First-principles data

CoAsS(100) [Pca2_1] with a Cu(100) [Fm-3m] overlayer, fit 4 by r²SCAN+rVV10 → shortest film–substrate distance 2.25 angstrom, dipole potential step across the interface -0.535 eV